Calculated properties

At the one-shot HSE06 on r2SCAN+rVV10 orbitals and geometries level, a free-standing (110) film of 4 cation layers cut from α-PbO2-type (Pbcn) GeO2 (indexed on a 4.3 × 5.3 × 4.8 Å cell, with 3 H2O taken up on each face per 33 Å² cell) (remark: not checked against measurements; some molecules are loosely bound and turn easily; sensitive to the arrangement of H; the k-mesh can miss a band edge) shows an average bulk-based EA of the two surfaces of 4.76 eV.

At the r2SCAN-D4//ωB97X-D3(BJ) level, the gas-phase dissociative ionization e⁻ + PtMe2(PMe3) → PtMe2⁺ + PMe3 + 2 e⁻ (remark: not checked against measurements) shows a thermodynamic energy threshold E<sub>thr</sub> at 0 K of 10.16 eV.

At the BEEF-vdW on rev-vdW-DF2 geometries level, an ordered monolayer of the carboxylic acid C13H26O2 (R-COOH → RCOO* + ½ H2, R = dodecyl) on pristine Pt(111) (grafting density 3.75 molecules/nm², 1 per simulation cell) (remark: not checked against measurements) shows a grafting energy per molecule from the vapour onto the ungrafted surface (favourable when negative) of -0.68 eV and a substrate work function before coating of 5.92 eV.

At the LAK on r2SCAN geometries level, a Zn atom (bonded to 4 O; 3.93 Å from the defect) at an O vacancy (charge 0; the missing O was bonded to 2 In and 2 Zn; nearest metals In at 1.7 Å, Zn at 2.1 Å, Zn at 2.4 Å, In at 2.6 Å and Zn at 3.2 Å) in In-Zn-O in the amorphous phase (In:Zn at. ratio 1:2) (remark: such values missed their lab check; a learned potential made the glass; it may ionize in a larger cell) shows a ⁶⁷Zn quadrupolar coupling constant C_Q of 22.8 MHz.

According to r2SCAN+rVV10, HfO<sub>2</sub>:(Y,V) in the polar Pca2₁ phase, on 3.12% and 3.12% of cation sites respectively (zero stress, one Hf<sub>30</sub>YVO<sub>64</sub> special quasirandom structure (SQS)) (remark: not checked against measurements) has a lattice parameter a of 5.252 Å, a lattice constant b of 5.019 Å and a lattice parameter c of 5.050 Å.

According to r2SCAN+rVV10 on rescaled r2SCAN geometries, N diffusing interstitially in hexagonal Os (P6<sub>3</sub>/mmc) (remark: the same calculation in r2SCAN missed its lab check on diffusivities; reaching this path from the most stable site may cost more) has a diffusion barrier along [001] without ZPE correction of 1.18 eV and an energy barrier for [001] diffusion with zero-point vibrational energy from r2SCAN of 1.15 eV.

According to r²SCAN, interstitial Na in amorphous HfO<sub>2</sub> (charge state q = +1, arithmetic mean over cells) (remark: a learned potential made the glass) has a Bader charge on the sodium (Na) atom at the migration transition state of 0.85 e, a total magnetisation at the diffusion saddle point of 0.0 μ_B, a NN distance of Na (migration transition state, TS) of 2.06 Å and a network deformation energy of the glass in the activated state of the diffusion hop of 2.12 eV.

At the HSE06 on r2SCAN+rVV10 geometries level, Sc-doped monoclinic HfO<sub>2</sub> (P21/c) with Sc on 6.25% of cation sites and charge-compensating vacancies on 1.56% of O sites (in-plane cell vectors of the polar phase's (001) plane scaled by -1% biaxial strain, own orientation of lowest energy, one special quasi-random Hf<sub>30</sub>Sc<sub>2</sub>O<sub>63</sub> cell) (remark: not checked against measurements) shows a highest occupied state relative to that of the polar Pca2_1 film (anion alignment) of -0.10 eV and a ΔE<sub>CBM</sub> vs polar Pca21 film (anion alignment) of 0.12 eV.

According to rev-vdW-DF2, the reaction CuI* → Cu* + I* on Al-terminated θ-CuAl<sub>2</sub>(001) precovered with 21.9 Cu per nm² (A = 1.46 nm²) (remark: this method missed its lab check on clean surfaces' barriers; the layer has a lower arrangement that the search missed; the barrier may be far too high, as the path may not begin at the reactant's lowest pose; the surface itself rearranges; counts from the reactant's rearranged layer; the top may be too high, as its layer is in a higher form than the reactant's; the layer is metastable; the top lies below the separated reactants or products) has a transition-state level on the energy profile, with the gas-phase reactant as zero of -2.88 eV and a transition-state destabilization relative to the clean surface, both energies referenced to the gas (positive = less stable) of 0.00 eV.

At the LAK on r2SCAN geometries level, an O atom (bonded to 3 In and 1 Zn at 1.98 to 2.23 Å) in In-Zn-O in the amorphous phase (In:Zn at. ratio 5:1) (defect-free, melt-quenched sample 4) (remark: such values missed their lab check; a learned potential made the glass) shows a C_Q(¹⁷O) of -1.99 MHz.

At the HSE level, a Si<sub>Hf</sub>-Si<sub>Hf</sub> pair in HfZrO<sub>4</sub> (Pc) (polar orthorhombic phase, Hf and Zr in alternate (001) planes, charge -1, spin 1/2, about C1 symmetry, nucleus: Zr with 8 O at 2.15 to 2.62 Å, with the most spin) (remark: this charge is never the stable one) shows a spin-up minus spin-down electron count in the atom's Voronoi cell of 0.624 electrons, a s-projected spin magnetization within the atom's PAW sphere of 0.051 electrons, a net p-electron spin within the atom's projector augmented-wave sphere of -0.002 electrons, a d-projected spin magnetization within the atom's PAW sphere of 0.461 electrons and a N<sub>f</sub>↑ − N<sub>f</sub>↓ in the atom's PAW sphere of 0.001 electrons.

According to ωB97M-V on a saddle from the learned potential OrbMol-v2, the gas-phase proton-transfer reaction PtF<sub>6</sub> + CH<sub>3</sub>SH → Pt(CH<sub>3</sub>S)F<sub>5</sub> + HF (remark: not checked against measurements; DFT didn't confirm this saddle; strong spin-orbit coupling is left out) has an electronic energy of the step 1 of 2 transition state on the triplet surface relative to separated reactants of -201.9 kJ mol⁻¹.

According to DD-PBE0 on HSE06 geometries, Li on Ga's site next to Sc on Ga's site in wurtzite GaN (P63mc) (charge -1, spin 1/2, about C1 symmetry, nucleus: Sc with 4 N at 1.99 to 2.11 Å, part of the defect, 4.65 Å from the atom with the most spin) (remark: not checked against measurements; the sign means little, as η is near 1) has an e²qQ/h of ⁴⁵Sc of 13.6 MHz.

At the HSE06-D3(BJ)//r2SCAN+rVV10 level, the etch step (*N)SiF3 + HF(g) → *NH + SiF4(g) (HF breaking the last Si-N back bond; once the site has reacted with 2 HF; the site also has a dative bond to *NH2) on β-Si3N4(10-10) with 4.5 NH2 and 4.5 NH per nm² (1.32 nm² cell) shows a slab LUMO energy vs. vacuum after reaction, with any gas-phase product removed of -0.87 eV.

At the HSE06 + one-dimensional multiphonon theory level, interstitial H in zinc-blende AlAs (F-43m) (net spin 1 μB at charge 0 and 0 μB at charge -1) (remark: one charge is never the lowest (negative U); from an extrapolated curve; other routes probably dominate; such values missed their lab check badly, and real capture can be far faster) shows a direct multiphonon-emission cross section for valence-band hole capture at 300 K, q = -1 of 1.6e-17 cm², a direct multiphonon-emission cross section for valence-band hole capture at 150 K, q = -1 of 3.1e-17 cm², a direct multiphonon-emission cross section for valence-band hole capture at 450 K, q = -1 of 9.9e-18 cm², a direct multiphonon hole capture coefficient at 300 K for the defect in charge state -1 of 1.9e-10 cm³/s and a local Arrhenius activation energy of the cross-section for capturing a hole at charge -1, near 300 K of -0.03 eV.

According to r2SCAN+rVV10, a free-standing (0001) film of 7 cation layers cut from wurtzite (P63mc) ZnO (2×2 cell, with 2 × (OH⁻ added on the positive face and H⁺ added on the negative face), doped with 1 Mg for Zn per 36 Å² cell, dopants in the outermost cation layer at the polarization's negative face) (remark: not checked against measurements) has an ECN_av(Mg) of 3.9, an avg. bond length (Mg) of 1.942 Å, an average Bader effective charge of Mg of 1.66 e and an avg. bond-vector change (far from dopants) of 0.00 Å.

At the r2SCAN on r2SCAN+rVV10 geometries level, a free-standing (010) film of 6 cation layers cut from polar orthorhombic (Pca21) ZrO2 (polar axis c, with 1 H2O taken up on each face per 27 Å² cell) (remark: the same calculation in r2SCAN+rVV10 missed its lab check; the bare film is only metastable) shows an E<sub>ads</sub> per H<sub>2</sub>O on the clean slab (negative if exothermic) of -1.797 eV.

According to rev-vdW-DF2, H loss from Ta(CH<sub>3</sub>)<sub>3</sub>Cl<sub>2</sub>* to give Ta(CH<sub>2</sub>)(CH<sub>3</sub>)<sub>2</sub>Cl<sub>2</sub>* and H* on the Al-terminated (110) facet of Al<sub>3</sub>Ta already carrying 17.9 Ta adatoms per nm² (A = 1.4 nm²) (remark: this method missed its lab check on clean surfaces' barriers; it binds differently on the clean surface) has a transition-state destabilization relative to the clean surface, both energies referenced to the gas (positive = less stable) of -5.27 eV.

At the r²SCAN level, an O atom (bonded to 3 Ga and 1 Zn; 3.79 Å from the defect) at interstitial H (charge -1; as H on metal; nearest metals Ga at 1.7 Å, Ga at 1.8 Å, Zn at 2.7 Å, Zn at 3.0 Å and Ga at 3.1 Å) in Ga-Zn-O in the amorphous phase (Ga:Zn at. ratio 2:1) (remark: such values missed their lab check; a learned potential made the glass; usually not the lowest form at this charge; the sign means little, as η is near 1) shows a C_Q(¹⁷O) of 3.86 MHz and an EFG tensor asymmetry of 0.96.

At the optB88-vdW on rev-vdW-DF2 geometries level, an ordered monolayer of the carboxylic acid C9H18O2 (R-COOH → RCOO* + H*, R = octyl, H* on a surface anion) on unpassivated (0001) face of hexagonal La<sub>2</sub>O<sub>3</sub> (grafting density 2.99 molecules/nm², 2 per simulation cell) (remark: this kind of calculation missed its lab check; such changes were mostly too negative; includes a rearrangement of the surface) shows a WF shift vs. uncoated substrate (flat-band vacuum-level step) of -0.83 eV.

According to r²SCAN, a V<sub>C</sub>-Mg<sub>C</sub> pair in diamond (C) (total magnetic moment 1 μB for q = +1 and 0 μB for q = 0) (remark: the spin is unsure; may be a broken-symmetry spin state; such values missed their lab check) has a Franck–Condon relaxation energy in charge state +1 after a vertical transition from charge state 0 of 0.08 eV, a Huang–Rhys factor on the q = +1 potential energy surface, starting from the q = 0 structure of 0.90, a ħΩ (charge +1, +1/0 configuration coordinate) of 91 meV, a Franck–Condon relaxation energy in charge state 0 after a vertical transition from charge state +1 of 0.09 eV, a Huang–Rhys factor on the q = 0 potential energy surface, starting from the q = +1 structure of 0.93 and a ħΩ (charge 0, +1/0 configuration coordinate) of 96 meV.

At the r2SCAN+rVV10 level, perovskite SrTiO<sub>3</sub> with 2 Sr replaced by Ca and 2 Ti by Zr in a supercell of 8 formula units (single SQS, zero stress, space group P1) (remark: not checked against measurements) shows a mean distance between calcium and its coordinating neighbours of 2.544 Å, a minimum bond length around Ca of 2.340 Å, an effective coordination number (ECoN) of Ca of 8, a largest calcium shift from the ideal position of 0.36 Å, a mean distance between strontium and its coordinating neighbours of 2.687 Å and a minimum bond length around Sr of 2.450 Å.

At the binary-encounter-Bethe (BEB) theory on G0W0 levels//ωB97X-D3(BJ) level, gaseous Zr(vinyl)(NMe2)3 (name: tris(dimethylamido)(vinyl)zirconium) (remark: not checked against measurements) shows a maximum total electron ionization cross section σ<sub>max</sub> of 37.5 Å² and an electron ionization (EI) cross-section peak energy of 72 eV.

According to LAK on r2SCAN geometries, a Zn atom (bonded to 5 O at 2.01 to 2.38 Å) in amorphous indium gallium zinc oxide with an atomic ratio of In:Ga:Zn = 5:1:6 (defect-free, melt-quenched sample 6) (remark: such values missed their lab check; a learned potential made the glass; the sign means little, as η is near 1) has a ⁶⁷Zn quadrupolar coupling constant C_Q of -23.1 MHz.